Formula; Space group; Functional; Remark; Energy relative to the composition-weighted average of La2Te2S and La2Se2S in their R-3m forms [meV atom⁻¹]
monoclinic La2TeSeS; P2/m, no. 10; LDA; doubtful: it includes the strain energy of another functional's geometry; 2.151